Computed values

Crystal  Symmetry  Case  Functional  Remark  Energy of substitution [eV]
Ag2GeS4Sr  I222, #23  copper replacing silver (Cu_Ag), 1/8 substitution  WC  doubtful: it includes the strain energy of another functional's geometry  0.00
HfPtSi  Pnma, #62  tin replacing platinum (Sn_Pt), 1/8 substitution  HSE06  doubtful: it includes the strain energy of another functional's geometry  4.45
Cu3In  P6_3/mmc, #194  mercury replacing indium (Hg_In), 1/6 substitution  HSE06  doubtful: it includes the strain energy of another functional's geometry  0.39
CGeSi6Sn4  P1, #1  antimony replacing tin (Sb_Sn) (site 2 of 4), 1/12 substitution  OFR2  doubtful: it includes the strain energy of another functional's geometry  0.50
I2Mg2Se  -  antimony replacing selenium (Sb_Se) in a sheet, 1/7 substitution  r²SCAN  -  3.16
ordered InP0.75Sb0.25  Amm2, #38  tellurium replacing antimony (Te_Sb), 1/4 substitution  SCAN+rVV10  doubtful: it includes the strain energy of another functional's geometry  0.23
tetragonal lead titanate  P4mm, #99  germanium replacing lead (Ge_Pb), 1/8 substitution  LDA  doubtful: it relaxed to a cell whose proportions differ from the given one's by over 8%  0.52
As4In2SnZn  I-42m, #121  cadmium replacing zinc (Cd_Zn), 1/4 substitution  r2SCAN+SOC  doubtful: it includes the strain energy of another functional's geometry  0.26
Ba3NaO6Ru  R-3c, #167  cobalt replacing ruthenium (Co_Ru), 1/4 substitution  HSE06  not the ground state  2.50
TiAu2  I4/mmm  Pd substituting for Au, 1 in 18  r²SCAN  -  -0.47
PbS5Sr4  I4/mmm, #139  antimony replacing sulfur (Sb_S) (next to 6 Sr), 1/25 substitution  r²SCAN  -  4.39
WNbS4  P-6m2  Re substituting for Nb, 1 in 4  PBEsol  doubtful: it includes the strain energy of another functional's geometry  0.44